* ordered InAlTe<sub>1.5</sub>S<sub>1.5</sub> (Cm, monoclinic): HSE06+D3(BJ) hole effective mass m<sub>h</sub>* harmonically averaged over directions 0.424 m_e, maximum zone-centre vibrational frequency of the computational cell 472.1 cm⁻¹
* GdOCl (P4/nmm, tetragonal): DFT-r2SCAN lowest ω<sub>opt</sub>(Γ) (< 0 if imaginary) -185.8 cm⁻¹